At the HSE06 hybrid DFT level, YCdIO6 in P-31c shows a calculated min. direct gap of 3.56 eV, a calculated electronic band gap Eg with SOC included of 3.41 eV and a calculated lowest direct energy gap with spin–orbit effects of 3.56 eV.

According to r2SCAN meta-GGA, Ni4Zn5Ga in C2/m has a stiffness coefficient c11 of 197 GPa, a stiffness coefficient c12 of 75.9 GPa, a stiffness coefficient c13 of 103 GPa, a stiffness coefficient c22 of 199 GPa, a stiffness coefficient c23 of 109 GPa and a stiffness coefficient c33 of 207 GPa.

At the r2SCAN+rVV10 level, C2H8N2O3Pt in P212121 shows a N 2p PDOS per atom integrated over occupied states of 4.3, a centroid of the occupied N 2p PDOS (E_VBM = 0) of -6.75 eV, a H 1s PDOS per atom integrated over occupied states of 0.5, a centroid of the occupied H 1s PDOS (E_VBM = 0) of -7.06 eV, a Pt 5d PDOS per atom integrated over occupied states of 8.5 and a centroid of the occupied Pt 5d PDOS (E_VBM = 0) of -1.53 eV.

According to r2SCAN meta-GGA, K3Mg20In14 in Pm-3m (remark: metallic, and in good metals electrons carry most of the heat) has a B/G of 1.53, a longitudinal speed of sound of 4.39 km/s, a speed of sound (transverse waves) of 2.59 km/s, a mean sound speed of 2.87 km/s, a ΘD of 292 K and a κ_min of 0.62 W m⁻¹ K⁻¹.

According to r2SCAN meta-GGA, Hf2Rh2Sn in P4/mbm has a resistivity × MFP, worst axis of 36.7 ×10⁻¹⁶ Ω m².

At the r2SCAN meta-GGA level, LaZn2Ga in Amm2 shows a Ga 4s PDOS per atom integrated over occupied states of 1.2, an occupied Ga 4s band center relative to the Fermi level of -6.39 eV, a Ga 4p PDOS per atom integrated over occupied states of 2.6 and an occupied Ga 4p band center relative to the Fermi level of -2.52 eV.

At the r2SCAN meta-GGA level, Sc2Hf2Rh3 in R-3m shows a modulus of rigidity of 58.2 GPa, a Young's modulus (Y) of 152 GPa, a negative ratio of transverse to axial strain of 0.31, a calculated density of 9.46 g/cm3, a K of 131 GPa and a universal elastic anisotropy index of 0.85.

According to r2SCAN+rVV10, Zn3Sb2(NH3)12S8·2NH3 in P-1 has a formation energy of -0.42 eV atom⁻¹.

At the r2SCAN+rVV10 level, Tl2Ag2NpSe4 in C2/m shows an average Bader charge of Tl of 0.57 e, an average Bader charge of Ag of 0.22 e, an average Bader charge of Np of 1.86 e and an average Bader charge of Se of -0.87 e.

At the r2SCAN shifted to the HSE06 gap level, Cu(O2)(SeO3) in P212121 shows a long-wavelength refractive index of 2.10, an ε_inf of 4.43, a RI at 589 nm of 2.48, a long-wavelength birefringence of 0.455, an optical anisotropy Δn (589 nm) of 0.847 and a direct absorption onset at α = 1 μm⁻¹ of 2.41 eV.

According to r2SCAN+rVV10, Si(NH3)2F4·2NH3 in Cmce has an E_above_hull of 0.0 meV atom⁻¹, a cohesion energy of 3.82 eV atom⁻¹ and a calculated density of 1.60 g/cm3.

According to r2SCAN meta-GGA, Ca2Ni3IrSb4 in P-4m2 has an ε2^inter(0.5 eV) of 60, an ε2^inter(0.75 eV) of 46, an ε2^inter(1 eV) of 28, an ε2^inter(1.25 eV) of 22, an ε2^inter(1.5 eV) of 15 and an ε2^inter(2 eV) of 10.